DFT results

At the r2SCAN+rVV10 level, a freestanding (110)-oriented Hf0.5Zr0.5O2 thin film 8 cation layers thick, cut from the ferroelectric orthorhombic Pca2_1 phase (polar axis c, Hf and Zr in alternate planes, with 1 H2O taken up on each face per 37 Å² cell) (remark: the same calculation in HSE06 missed its lab check; sensitive to the arrangement of H; the k-mesh can miss a band edge) shows an ionisation energy (from the bulk band edge, mean of both faces) of 6.44 eV.

According to one-shot HSE06 on r2SCAN+rVV10 orbitals and geometries, a free-standing (011) film of 8 cation layers cut from monoclinic (P21/c) ZrO2 (with 1 HF taken up on each face per 38 Å² cell) (remark: this method missed its lab check; sensitive to the arrangement of H; the k-mesh can miss a band edge) has an ionisation energy (from the bulk band edge, mean of both faces) of 8.31 eV.

At the HSE06 on r2SCAN+rVV10 geometries level, a freestanding (010)-oriented HfO2 thin film 6 cation layers thick, cut from the ferroelectric orthorhombic Pca2_1 phase (polar axis c, with 1 × (O replaced by NH) on each face per 26 Å² cell) (remark: not checked against measurements; sensitive to the arrangement of H; the k-mesh can miss a band edge) shows an ionisation energy (mean of both faces) of 6.32 eV, an electron affinity (mean of both faces) of 2.11 eV and a calculated band gap (counting any surface states) of 4.21 eV.

At the r2SCAN+rVV10 level, a theta-Al2O3 (100) slab model (space group C2/m, 6 cation layers, no substrate) (indexed on a 11.8 × 2.9 × 5.6 Å cell, bare) (remark: not checked against measurements; the k-mesh can miss a band edge) shows an ionisation energy (mean of both faces) of 7.12 eV, an electron affinity (mean of both faces) of 1.92 eV and a calculated band gap (counting any surface states) of 5.21 eV.

At the r2SCAN+rVV10 level, a free-standing (-111) film of 6 cation layers cut from monoclinic (P21/c) Hf0.5Zr0.5O2 (Hf and Zr in alternate planes, bare, doped with 1 Si for Hf per 44 Å² cell, dopants in the middle layers) (remark: not checked against measurements; the k-mesh can miss a band edge) shows an ionisation energy (face with the higher vacuum level) of 6.84 eV, an ionisation energy (face with the lower vacuum level) of 6.39 eV, an electron affinity (face with the higher vacuum level) of 3.25 eV, an electron affinity (face with the lower vacuum level) of 2.79 eV and a calculated band gap (counting any surface states) of 3.60 eV.

At the r2SCAN+rVV10 level, a free-standing (111) film of 5 cation layers cut from cubic (fluorite, Fm-3m) CeO2 (with 1 NH3 taken up on each face per 51 Å² cell) (remark: the same calculation in HSE06 missed its lab check; sensitive to the arrangement of H; the k-mesh can miss a band edge) shows an ionisation energy (from the bulk band edge, mean of both faces) of 5.44 eV.

At the r2SCAN+rVV10 level, a freestanding (100)-oriented HfO2 thin film 6 cation layers thick, cut from the ferroelectric orthorhombic Pca2_1 phase (polar axis c, 1×2 cell, bare, doped with 2 La for Hf and 1 O vacancy per 51 Å² cell, dopants in the middle layers) (remark: not checked against measurements; the doped film is only metastable; the k-mesh can miss a band edge) shows an ionisation energy (face with the higher vacuum level) of 7.67 eV, an ionisation energy (face with the lower vacuum level) of 6.87 eV, an electron affinity (face with the higher vacuum level) of 4.30 eV, an electron affinity (face with the lower vacuum level) of 3.50 eV and a calculated band gap (counting any surface states) of 3.36 eV.

At the r2SCAN+rVV10 level, a freestanding 6-cation-layer (100) slab cleaved from bulk C2/m β-Ga2O3 (indexed on a 12.2 × 3.0 × 5.8 Å cell, 2×1 cell, with 1 H2O taken up on each face per 35 Å² cell) (remark: the same calculation in HSE06 missed its lab check; sensitive to the arrangement of H; the k-mesh can miss a band edge) shows an ionisation energy (from the bulk band edge, mean of both faces) of 6.55 eV.

According to one-shot HSE06 on r2SCAN+rVV10 orbitals and geometries, a freestanding ZnO thin film with (10-10) orientation and 6 cation layers derived from the wurtzite structure (P63mc) (2×1 cell, with 3 HF taken up on each face per 34 Å² cell) (remark: this method missed its lab check; sensitive to the arrangement of H; the k-mesh can miss a band edge) has an ionisation energy (from the bulk band edge, mean of both faces) of 7.47 eV.

According to r2SCAN+rVV10, a freestanding AlN thin film with (10-10) orientation and 3 cation layers derived from the wurtzite structure (P63mc) (bare) (remark: not checked against measurements; it may have no barrier to the lower form; only metastable; the k-mesh can miss a band edge) has an ionisation energy (mean of both faces) of 5.88 eV, an electron affinity (mean of both faces) of 2.81 eV and a calculated band gap (counting any surface states) of 3.06 eV.

At the r2SCAN+rVV10 level, a freestanding (001)-oriented HfO2 thin film 6 cation layers thick, cut from the ferroelectric orthorhombic Pca2_1 phase (polar axis c, 1×2 cell, with 2 × (OH⁻ added on the positive face and H⁺ added on the negative face), doped with 2 Sc for Hf and 1 O vacancy per 52 Å² cell, dopants in the outermost cation layer at the polarization's negative face) (remark: not checked against measurements; sensitive to the arrangement of H; the k-mesh can miss a band edge) shows an ionisation energy (polarization's positive face) of 6.71 eV, an ionisation energy (polarization's negative face) of 5.60 eV, an electron affinity (polarization's positive face) of 2.87 eV, an electron affinity (polarization's negative face) of 1.76 eV and a calculated band gap (counting any surface states) of 3.84 eV.